1. c-silicon, Sn-C pair (Sn<sub>Si</sub>–C<sub>i</sub>), charge +1, spin 1/2, about Cs symmetry, nucleus: Si with 4 Si at 2.33 to 2.36 Å, 3.39 Å from the atom with the most spin, mean of 2 alike: r2SCAN on HSE06 geometries (remark: sensitive to the k-mesh) ∫(ρ↑ − ρ↓) dV over the atom's Voronoi cell 0.039 electrons
2. 4H-silicon carbide (P6<sub>3</sub>mc, No. 186), Si vacancy (V<sub>Si</sub>), 4H polytype, charge -2, spin 1, on the quasi-cubic site of Si, about Cs symmetry, nucleus: Si with 4 C at 1.82 to 1.90 Å, 4.89 Å from the atom with the most spin, mean of 2 alike: r2SCAN on HSE06 geometries (remark: not fully relaxed) ∫(ρ↑ − ρ↓) dV over the atom's Voronoi cell 0.005 electrons